Calculated properties

the Σ9 (552)/(-1-12)[1-10] asymmetric tilt grain boundary in bcc Ta; r²SCAN (remark: not checked against measurements; may depend on the cell's size); work of decohesion to relaxed, pristine free surfaces 4.39 J m-2
CH2CCHCCH* → CH2CCHCC* + H* step on the (001) face of Al/Cu-terminated η2-CuAl, indexed with b < c < a; r²SCAN+rVV10//rev-vdW-DF2 (remark: not checked against measurements); energy of reaction with all species adsorbed separately 0.15 eV
HCl attack on a GaCl2(H2O)-PH2 cluster representing GaP with Ga–P bond rupture in aqueous medium, 3 extra explicit H2O, [preassociated etchant] = 1 M, via initial coordination of the entering group to the metal; r²SCAN-D4/SMD//B3LYP-D4 (remark: this method missed its lab check; includes the metal's uptake of water; the metal may hold too few waters); relative Gibbs free energy of INT1 vs. separated reactants (bond intact, no new non-water group on the metal, 25 °C) -9.4 kJ mol⁻¹
A-La2O3, H–Y defect pair (H_{i}–Y_{La}), charge 0, spin 1/2, about Cs symmetry, nucleus: O with 4 La at 2.36 to 2.43 Å and 1 H at 2.46 Å, 2.46 Å from the atom with the most spin, mean of 2 alike; HSE06 (remark: this charge is never the stable one); isotropic part of the ¹⁷O hyperfine tensor -12.6 MHz; anisotropic part b of the ¹⁷O hyperfine interaction (A∥ = a_iso + 2b) -10.4 MHz; oxygen-17 quadrupole coupling constant (QCC) -0.52 MHz; EFG asymmetry parameter η 0.74; net spin within the atom's Voronoi cell 0.058 electrons; integrated s spin density inside the atomic PAW sphere 0.002 electrons
CH3NH* → CH3N* + H* on Pt(111); r²SCAN+rVV10//rev-vdW-DF2 (remark: the same calculation in rev-vdW-DF2 missed its lab check); activation energy from the adsorbed reactant 1.06 eV
amorphous 1:2:1 indium-gallium-zinc oxide, Zn atom (bonded to 4 O at 1.95 to 2.07 Å), non-defective cell, melt-quench realization 5; HSE06 on r²SCAN geometries (remark: such values missed their lab check; a learned potential made the glass); ⁶⁷Zn quadrupole coupling constant (C_Q) -21.6 MHz
wet-etch step in which H2O2 cleaves the Ga-N bond of Ga(NH2)2(NH3)-NHGa(NH2)2(NH3), a cluster representing GaN, in water without breaking its own O-O bond, pathway other than the lowest located, new ligand first coordinates at the metal center, 3 additional waters treated explicitly, 1 molar etchant; r²SCAN-D4/SMD//B3LYP-D4 (remark: this method missed its lab check; the metal has fewer neighbors than in many solids, so may react far more easily than its film; the metal may hold too few waters; ωB97M-V's barriers on metals are below measured ones; forms with a further bridge, which can be much lower, were left out); maximum Gibbs energy rise from the reactants or any minimum to a later transition state at 25 °C 46.5 kJ mol⁻¹
non-crystalline Ga-Zn oxide of metal composition Ga:Zn = 1:5, O atom (bonded to 1 Ga and 3 Zn; to 3 Zn without the defect; 2.90 Å from the defect) at interstitial H (charge -1; as H on metal; nearest metals Zn at 1.7 Å, Zn at 1.8 Å, Zn at 2.9 Å, Zn at 3.0 Å and Ga at 3.1 Å); HSE06 on r²SCAN geometries (remark: such values missed their lab check; a learned potential made the glass; usually not the lowest form at this charge); oxygen-17 quadrupolar coupling C_Q -1.77 MHz